DFT results

Crystal	Space group	System	Theory	Result
GeSiB$_2$As$_4$O$_{13}$	No. 4	-	hybrid DFT (HSE06)	high-frequency dielectric constant ε$_∞$ 2.51; frequency of the softest optical mode at the Brillouin-zone center 15 cm⁻¹; highest phonon frequency at Γ with the non-analytical term correction 1445 cm⁻¹
Sb$_2$O$_2$(SO$_4$)	No. 15	(10-1) surface	DFT (r2SCAN)	E$_{vac}$ − E$_{VBM}$ 6.5 eV
Bi2TeSe2	R3m	(01-18) surface	DFT (r2SCAN)	surface formation energy 0.3 J/m^2
LuCu$_2$InTe$_4$	No. 82	-	DFT (r2SCAN)	volumetric mass density 6.16 g cm⁻³; ΔE vs. competing phases 126 meV atom⁻¹; atomization energy per atom 3.51 eV/atom